rock-salt scandium(III) nitride, (110) biaxial strain, ε = +3% / r²SCAN / E_strained − E_unstrained: 30.18 meV per atom / average in-plane stress (tensile positive): 13.52 GPa
SnCuLa3Se7 (P63), uniaxial strain ∥ [11-20]: -4.5% / r2SCAN+rVV10 / E_strained − E_unstrained: 10.34 meV per atom / uniaxial normal stress (compression negative): -2.278 GPa
InAl7N5AsP2 (Pm), -1% uniaxial strain along [010] / r2SCAN+D3(BJ)+SOC / E_strained − E_unstrained: 0.774 meV per atom / uniaxial normal stress (compression negative): -1.869 GPa
Ag4SrBaGe2Si2 (Amm2), (001) biaxial strain, ε = +3% / r²SCAN (remark: doubtful) / E_strained − E_unstrained: 12.56 meV per atom
In4N2PAs (I-4), (001) in-plane biaxial strain of +3%, no out-of-plane cell relaxation / HSEsol / E_strained − E_unstrained: 25.30 meV per atom / average in-plane stress (tensile positive): 6.180 GPa
GaBNAs (P-6m2), (0001) biaxial strain, ε = -0.5% / r2SCAN+D3(BJ) / E_strained − E_unstrained: 1.444 meV per atom / average in-plane stress (tensile positive): -2.823 GPa
In5PAs2Sb2 (Imm2), [100]–[001] shear strain: +2.4% / PET-MAD-S 1.6 (machine-learned potential) / E_strained − E_unstrained: 1.762 meV per atom / shear component of the stress tensor: 0.767 GPa
Zn4BeS4Te (R3m), uniaxially strained by -3.6% along [11-20], zero transverse strain / r²SCAN / E_strained − E_unstrained: 10.29 meV per atom / uniaxial normal stress (compression negative): -4.693 GPa